When Hf0.5Zr0.5O2 in the monoclinic P21/c phase, Sc substituting on 3.12% of cation sites and H on 1.56% of anion sites (stress-free, one quasi-random Zr16Hf15ScO63H cell) is calculated with r2SCAN+rVV10, the mean Born effective charge on Sc atoms is 3.91 e, the mean Born effective charge on Hf atoms is 5.16 e, the mean Born effective charge on Zr atoms is 5.24 e, the mean Born effective charge on O atoms is -2.61 e and the mean Born effective charge on H atoms is -0.90 e.